{"compound": "Si(111) slab with a single H atom adsorbed on every top-layer atom", "system": "band of the rock of CH3 bonded to N (mixed with the rock of CH3 bonded to C; the higher in wavenumber of 2 such; 3 modes per cell) at the reacting site after the step Si-H* + Hf(NEtMe)4 → Si-Hf(NEtMe)3* + HNEtMe, 1.2 nm² surface cell", "method": "r²SCAN+rVV10", "remark": "not checked against measurements; this method's intensities are noisy on Si and Ge, and weak ones by twofold or more; the product may have lower forms", "IR intensity per cell with the field normal to the surface [km/mol]": 12}
{"compound": "hydroxylated α-cristobalite SiO2(101) (single silanols, 4.9 OH/nm²)", "system": "band of the Si-O stretch of OH bonded to Si (mixed with the motion of the slab's own bonds; one mode per cell) at the reacting site after the step Mo(CO)6 → Mo(CO)5* + CO, 1.6 nm² surface cell", "method": "rev-vdW-DF2", "remark": "not checked against measurements; the product may have lower forms", "IR intensity per cell with the field normal to the surface [km/mol]": 23}